DFT results

* AgHg2ScSe4 (I-42m), on the lattice of AgHg2AlSe4: DFT-r2SCAN mean nearest-neighbour distance 2.571 Å, average nearest-neighbor distance at the 4-coordinate Sc site 2.542 Å
* LiSnNO (#160), at the lattice parameters of LiGeNO: DFT-r2SCAN mean nearest-neighbour distance 1.880 Å, average nearest-neighbor distance at the 4-coordinate Sn site 1.959 Å
* WMo₃S₈ (tungsten molybdenum sulfide) (#187), shear strain of +1.12% between the [11̄00] and [0001] directions: r²SCAN+D3(BJ) mean nearest-neighbour distance 2.401 Å, shortest S–neighbor distance in the first coordination shell 2.400 Å, longest S bond length in the first coordination shell 2.405 Å
* GST124 (#160), shear strain of +2.25% between the [11̄00] and [0001] directions: r²SCAN+rVV10 mean nearest-neighbour distance 2.960 Å, shortest Ge–neighbor distance in the first coordination shell 2.813 Å, longest Ge bond length in the first coordination shell 2.813 Å
* Ga₅AgS₈ (gallium silver sulfide) (#216), at the lattice parameters of Sc₅AgS₈: DFT-r2SCAN mean nearest-neighbour distance 2.466 Å, average distance from the Ga site to its first coordination shell 2.563 Å
* In₃Ge (indium germanide) (#139), at the lattice parameters of In₃Sn: DFT-r2SCAN mean nearest-neighbour distance 3.337 Å, average nearest-neighbor distance at the 12-coordinate Ge site 3.349 Å
* InAl3SbAs3 (Pm), on the lattice of InGa3SbAs3: DFT-r2SCAN mean nearest-neighbour distance 2.498 Å, average nearest-neighbor distance at the 4-coordinate Al site 2.527 Å
* Ag₃AlGa₂O₆ (silver aluminum gallium oxide) (#12), uniaxially strained by +2% along [001], zero transverse strain: DFT-r2SCAN mean nearest-neighbour distance 1.997 Å, shortest O–neighbor distance in the first coordination shell 1.933 Å, longest O bond length in the first coordination shell 2.144 Å
* Zr-Pb compound Zr₃Pb (#194), at the lattice parameters of Zr₃Ga: DFT-r2SCAN mean nearest-neighbour distance 3.072 Å, average nearest-neighbor distance at the 12-coordinate Pb site 3.080 Å
* CdZn₃O₄ (cadmium zinc oxide) (#166), at the lattice parameters of MgZn₃O₄: DFT-r2SCAN mean nearest-neighbour distance 2.106 Å, average nearest-neighbor distance at the 6-coordinate Cd site 2.266 Å
* macedonite (PTO), shear strain of +3% between the [110] and [001] directions: DFT-HSE06 mean nearest-neighbour distance 1.958 Å, shortest Ti–neighbor distance in the first coordination shell 1.716 Å, longest Ti bond length in the first coordination shell 1.990 Å
* NaGaS2 (I-42d), on the lattice of AgGaS2: DFT-r2SCAN mean nearest-neighbour distance 2.338 Å, average nearest-neighbor distance at the 4-coordinate Na site 2.602 Å